Calculated properties

Calculations on an added O atom (bonded to 6 Ti at 2.21 to 2.24 Å; 3.5 Å into the electrode from the electrode's outer plane that the polarization points towards) at O on N's site (3.5 Å into the electrode from the electrode's outer plane that the polarization points towards) in a stack of orthorhombic Hf0.5Zr0.5O2 capacitor with TiN(111) electrodes with r2SCAN ΔSCF (remark: atoms' shifts narrowly missed their lab check; one small model of the interface; the stack's own moments are left out; the shift's zero is unsure by a few tenths of an eV; includes this model's interface dipole) yield an O 1s XPS shift relative to the mean line of pristine orthorhombic-phase Hf0.5Zr0.5O2, 3 to 5.5 Å from the metal of -0.27 eV. Calculations on the point defect B_Cd in ordered Mg0.75Cd0.25Te (#215) (an ordered alloy) with r2SCAN+rVV10 (remark: this charge state isn't settled) yield a nearest-neighbor B-Te distance (charge state 0) of 2.45 Å and a displacement of B from the lattice site in charge state 0 of 0.02 Å. With optB86b-vdW, we obtain for a parallel bilayer of H-WTe2 on GaS in AbbA AbA stacking (sites lettered from the bottom, anions in capitals, strained to a common lattice) (remark: not checked against measurements; sensitive to the choice of valence shells) an energy relative to AbbA BcB stacking of 62.27 meV per unit cell and a distance from the top atomic plane of the lower layer to the bottom atomic plane of the upper layer of 3.947 Å. With B2GP-PLYP-D3(BJ)//ωB97X-D3(BJ), we obtain for the gas-phase dissociation Co(EtCp)(OH) → Co(OH) + EtCp (remark: not checked against measurements) a bond dissociation energy (BDE) at 0 K of 3.66 eV. With r²SCAN, we obtain for a Ga atom (bonded to 4 O; 3.22 Å from the defect) at an O vacancy with one H 4.4 Å away (charge +1; as H on metal; the missing O was bonded to 1 In and 2 Ga; the metals nearest to the vacant site are Ga at 2.1 Å, Ga at 2.5 Å, In at 2.7 Å, In at 3.1 Å and Ga at 3.2 Å) in amorphous In-Ga-O with In:Ga = 2:1 (remark: not checked against measurements; a learned potential made the glass; without the cell's charged background, about 0.2 eV higher per unit of positive charge; with the core hole its sign may differ) an initial-state Ga 1s core-level shift (CLS) from the mean Ga binding energy in the defect-free film of 0.11 eV and an initial-state Ga 1s core-level binding energy shift relative to the same atom in the defect-free structure of 0.05 eV. Calculations on Mn/Ag(111) (single adatom, 1.5% biaxial tensile strain) with GGA-PBEsol (remark: not checked against measurements) yield a lowest-barrier direction's hop activation energy of 0.056 eV. Calculations on solid Ir(thd)3 (molecular crystal, space group C2/c, 4 formula units per primitive cell, hypothetical packing copied from the Sc analogue, an ordered model of a disordered crystal) with r2SCAN+rVV10//rev-vdW-DF2 (remark: the same calculation in rev-vdW-DF2 missed its lab check on differences between like compounds) yield a static-lattice sublimation energy of 147.5 kJ/mol and a heat of sublimation at 298 K (approximated as static energy − 2RT) of 142.5 kJ/mol. With LAK on r2SCAN geometries, we obtain for an O atom (bonded to 3 Ga at 1.81 to 2.04 Å) in amorphous Ga-Zn-O with Ga:Zn = 5:1 (defect-free, quenched sample 8) (remark: such values missed their lab check; a learned potential made the glass) a ¹⁷O C_Q of 5.14 MHz. Calculations on a short-circuited Au(001)/PbTiO3(001)/Au(001) capacitor with a tetragonal P4mm film (17 cation planes thick, ending in TiO2, fcc Au strained to fit the film, abrupt single-domain model, planes counted from the interface that the polarization points away from) with r2SCAN+rVV10 (remark: not checked against measurements; the electrode is strained by up to 5.7%) yield a N(EF) in cation plane 1 of 0.012 per eV per cation, a N(EF) in cation plane 2 of 0.0036 per eV per cation, a N(EF) in cation plane 3 of 0.00057 per eV per cation, a N(EF) in cation plane 4 of 0.00019 per eV per cation, a N(EF) in cation plane 5 of 3.4e-05 per eV per cation and a N(EF) in cation plane 6 of 1.4e-05 per eV per cation. Calculations on m-ZrO2 (P21/c) with 1.56% N and 1.56% Cl on the anion sublattice (stress-free, Zr32O62NCl cell) with r2SCAN+rVV10 yield an effective coordination of Zr atoms of 6.7, a mean bond distance of Zr to its bonded neighbours of 2.146 Å, an effective coordination of O atoms of 3.4, a mean bond distance of O to its bonded neighbours of 2.147 Å, an effective coordination of N atoms of 3.9 and a mean bond distance of N to its bonded neighbours of 2.104 Å. With RPBE-D3(0) on r2SCAN+rVV10 geometries, we obtain for one S atom on a free-standing h-BN sheet, one layer thick, with a 21.8° tilt boundary of pentagonal and heptagonal rings containing B–B bonds (the relaxed defect's two sides differ, and one is called the upper) (remark: barely checked against measurements; a lower site may be missing) a BE at the most stable site (vs. gas-phase atom, positive if bound) of 3.51 eV and an energy relative to an adatom on the pristine sheet, at its deepest site of -2.78 eV. Calculations on the reaction Al(CH3)(Cp)* → Al(CH3)* + (Cp)* on Al/Cu-terminated η2-CuAl(001) (axes b < c < a) with r2SCAN+rVV10//rev-vdW-DF2 (remark: the same calculation in rev-vdW-DF2 missed its lab check; the saddle has no imaginary mode on a rigid slab) yield an Ea from the adsorbed reactant of 0.10 eV. Calculations on the point defect Zr_Ga in ordered Ga0.5Al0.5Sb (#115) (an ordered alloy) with r2SCAN+rVV10 with HSE06 band edges (remark: this method missed its lab check) yield a highest stable charge state of 1 e and a lowest stable charge state q of 0.00 e. Calculations on one Ne atom in TiSi2O6 (amorphous) (at one cell's lowest site, centred 2.75 Å from the nearest atom of the undisturbed glass, closest contact Ne to O 2.86 Å) with rev-vdW-DF2 on r2SCAN+rVV10 geometries (remark: not checked against measurements; a learned potential made the glass; bonds of the glass change; counted from a lower form of the glass) yield a solution energy E_sol (gas-phase reference, negative = bound) of -0.06 eV. Calculations on the reactant-side complex (gas-phase protolysis, BCl3 + CH3SH → BCl2SCH3 + HCl) (singlet) with r2SCAN-D4//ωB97X-D3(BJ) (remark: not checked against measurements) yield an enthalpy relative to the separated reactants at 298 K of -36.2 kJ/mol. Calculations on an O vacancy holding one H (charge 0; as H on metal; the missing O was bonded to 1 In and 2 Ga; nearest metals Ga at 1.7 Å, In at 2.2 Å, Ga at 2.9 Å, Ga at 3.2 Å and Ga at 3.6 Å) in amorphous phase of In-Ga-Zn-O with 1:4:1 cation stoichiometry with r²SCAN (remark: not checked against measurements; a learned potential made the glass; it may ionize in a larger cell; this form is never the stable one in HSE06) yield an RMS field spread σB of the whole In, Ga and H EPR hyperfine pattern about its center of gravity of 125.4 mT, a standard deviation of the full EPR spectrum due to In, Ga and H hyperfine splittings excluding the largest-contributing nucleus of 17.9 mT and an effective fraction of the ~170-atom cell over which the spin is delocalised (participation ratio) of 0.033. With r²SCAN, we obtain for AuSn (#194) (NiAs-type structure, in shear on (10-10) along [-12-10], other stresses relaxed) (remark: past the first instability in r2SCAN) an elastic strain energy per atom at a shear strain of 31.5% of 90.6 meV per atom, an elastic strain energy per atom at a shear strain of 33.2% of 99.1 meV per atom and an elastic strain energy per atom at a shear strain of 35% of 107.6 meV per atom. With r2SCAN+rVV10//rev-vdW-DF2, we obtain for N2H4* → NH2NH* + H* on Rh(111) with 2.5 Me-amd per nm² (1.57 nm² cell, Me-amd: N,N'-dimethylacetamidinate) (remark: the same calculation in rev-vdW-DF2 missed its lab check on clean surfaces' barriers; any barrier to entering the layer is left out; the slab's lower magnetic state isn't used) an apparent activation barrier, referenced to the gas-phase reactant of -0.68 eV. Calculations on the reaction of Mo(C6H6)2 gas with 12 O2 gas to form solid molybdenum, 12 CO2(g) and 6 H2(g) with r2SCAN+rVV10//rev-vdW-DF2 (remark: this method missed its lab check, putting depositions too far uphill) yield a reaction energy (electronic) of -47.72 eV, a Gibbs free energy of reaction at 200 °C and 1 bar partial pressure of each gas of -51.09 eV, a Gibbs free energy of reaction at 300 °C and 1 bar partial pressure of each gas of -51.65 eV and a Gibbs free energy of reaction at 400 °C and 1 bar partial pressure of each gas of -52.24 eV. Calculations on an O vacancy holding one H (charge 0; as H on metal; the missing O was bonded to 3 In; nearest metals In at 1.9 Å, In at 2.3 Å, In at 2.8 Å, In at 3.1 Å and Ga at 3.1 Å) in amorphous phase of In-Ga-Zn-O with 4:1:1 cation stoichiometry with HSE (remark: not checked against measurements; a learned potential made the glass; the structure isn't a minimum in HSE06; a separate and much higher structure than the next lower charge's) yield an energy relative to the average of the states with one more and one fewer electron (positive means this form is never stable) of 2.44 eV. With HSE, we obtain for a regular Si-Si bond with added OH near the interface of Si4O5N2 on Si(001) (1.0 Å into the Si from interface 1) (remark: one site in one model; a lower structure may be missing; not checked against measurements) a ΔEb (positive if bound) relative to a free OH radical for EF = E_VBM(Si) of 4.40 eV and a binding energy relative to an isolated OH radical (positive if bound), EF at the middle of the Si gap of 3.84 eV. With DD-PBE0, we obtain for nitrogen substituting for oxygen in amorphous gallium zinc oxide with Ga:Zn = 1:1 (at an O site originally bonded to Ga at 1.85 Å, Ga at 1.89 Å, Zn at 1.97 Å) (remark: a learned potential made the glass; not checked against measurements, and a related check on crystals missed; a single hole may be bound too weakly; one site in one model; includes a lasting rearrangement of the glass) an effective correlation energy U of 0.18 eV. With harmonic transition-state theory on RPBE//rev-vdW-DF2, we obtain for the reaction Al(C2H5)(acac)* → Al(C2H5)* + acac* on Al/Cu-terminated θ-CuAl2(101) (acac: acetylacetonate) a 200 °C forward rate constant, log10(k/s⁻¹) of 4.6, a 300 °C forward rate constant, log10(k/s⁻¹) of 6.4, a 400 °C forward rate constant, log10(k/s⁻¹) of 7.7 and a common logarithm of the rate constant of the back reaction in s⁻¹ per site, at 300 °C and unit coverages of 5.8. Calculations on randomly distributed substitutional In on Al sites in Al3Sc (#221) (5.8 per 100 lattice sites, or 8% of the Al sites, atoms at rest, averaged over directions) with PBEsol + Kubo-Greenwood (remark: the extrapolation to zero broadening is over 20% unsure) yield a residual resistivity ρ0 of 4.2 μΩ-cm and a residual resistivity per unit defect concentration of 0.73 μΩ cm per % of sites.